{"formula": "tetragonal Ta₂Ni₂Rh", "sg": "#127", "xc": "r²SCAN", "imaginary part of the interband dielectric function at 0.5 eV": 33, "imaginary part of the interband dielectric function at 0.75 eV": 37, "imaginary part of the interband dielectric function at 1 eV": 40, "imaginary part of the interband dielectric function at 1.25 eV": 34, "imaginary part of the interband dielectric function at 1.5 eV": 24, "imaginary part of the interband dielectric function at 2 eV": 19}
{"formula": "tetragonal LaZnBi₂", "sg": "#129", "xc": "r2SCAN+rVV10", "imaginary part of the interband dielectric function at 3 eV": 21, "imaginary part of the interband dielectric function at 5 eV": 5.8}
{"formula": "tetragonal TbCuAs₂", "sg": "#129", "xc": "r²SCAN", "imaginary part of the interband dielectric function at 3 eV": 13, "imaginary part of the interband dielectric function at 5 eV": 7.8}
{"formula": "tetragonal NbIr₃Ga₂", "sg": "#123", "xc": "r²SCAN", "imaginary part of the interband dielectric function at 3 eV": 16, "imaginary part of the interband dielectric function at 5 eV": 11}
{"formula": "tetragonal TiMnCo₂Rh₂Al₂", "sg": "#115", "xc": "r²SCAN", "imaginary part of the interband dielectric function at 0.5 eV": 24, "imaginary part of the interband dielectric function at 0.75 eV": 21, "imaginary part of the interband dielectric function at 1 eV": 24, "imaginary part of the interband dielectric function at 1.25 eV": 22, "imaginary part of the interband dielectric function at 1.5 eV": 22, "imaginary part of the interband dielectric function at 2 eV": 24}
{"formula": "hexagonal Zr₃CoAl₃Ge₂", "sg": "#189", "xc": "r²SCAN", "imaginary part of the interband dielectric function at 0.5 eV": 43, "imaginary part of the interband dielectric function at 0.75 eV": 26, "imaginary part of the interband dielectric function at 1 eV": 19, "imaginary part of the interband dielectric function at 1.25 eV": 22, "imaginary part of the interband dielectric function at 1.5 eV": 26, "imaginary part of the interband dielectric function at 2 eV": 23}
{"formula": "monoclinic La₈Al₂Si", "sg": "#12", "xc": "r²SCAN", "imaginary part of the interband dielectric function at 0.5 eV": 83, "imaginary part of the interband dielectric function at 0.75 eV": 55, "imaginary part of the interband dielectric function at 1 eV": 45, "imaginary part of the interband dielectric function at 1.25 eV": 35, "imaginary part of the interband dielectric function at 1.5 eV": 33, "imaginary part of the interband dielectric function at 2 eV": 24}
{"formula": "hexagonal SrFe₂Ga₉", "sg": "#191", "xc": "r²SCAN", "imaginary part of the interband dielectric function at 0.5 eV": 23, "imaginary part of the interband dielectric function at 0.75 eV": 25, "imaginary part of the interband dielectric function at 1 eV": 26, "imaginary part of the interband dielectric function at 1.25 eV": 31, "imaginary part of the interband dielectric function at 1.5 eV": 34, "imaginary part of the interband dielectric function at 2 eV": 39}